DFT results

A 2D sheet of WSSe (biaxial strain ε∥ = -1.6%) was studied in r2SCAN (remark: doubtful), where its electron affinity χ equals 3.99 eV.

Within LDA, a sheet of Sb2Se3 is found to have an electron affinity χ of 4.55 eV.

Within PBEsol, a 2D sheet of BiSbSe2Te is found to have an electron affinity χ of 4.77 eV.

Within PBE, a 2D sheet of germanium selenide is found to have an electron affinity χ of 3.39 eV.

Within r2SCAN, a 2D sheet of Bi3Tl2Pt4Br3 (lattice fixed to that of Pt4Tl2Bi3I3) (remark: doubtful) is found to have an electron affinity χ of 3.78 eV.

Within r2SCAN, a 2D sheet of tin diselenide is found to have an electron affinity χ of 5.31 eV.

A sheet of InSbTe3 was studied in PBE (remark: doubtful), where its electron affinity χ equals 4.89 eV.

A 2D sheet of HgZnBr4 was studied in PBE+D4, where its electron affinity χ equals 4.78 eV.